First-principles data

1. TiCo2Al2, (100) film, about 11 Å thick: DFT-HSE06 (remark: doubtful) electron work function 3.75 eV
2. Ir2CoGe4, (110) film, about 10 Å thick (on the ordered crystal's own axes), with Al for the outermost Ge: DFT-HSE06 electron work function 4.50 eV